Computed values

We ran PBEsol+D3(BJ)+SOC on Si₄GeC₃ [P4̄3m] ((001) plane strained biaxially by +1.6%) and found that its calculated band gap is 0.00 eV.

We ran PBEsol on YPdP [P6₃/mmc] ((0001) plane strained biaxially by +2%) and found that its calculated band gap is 0.00 eV.

When zinc silicon nitride [R3m] ((101̄0) plane strained biaxially by -1.5%) is calculated with HSE06+D3(BJ), the calculated band gap is 2.08 eV.

When CdPO₂Cl [P2₁/m] is calculated with OFR2, the calculated band gap is 2.28 eV.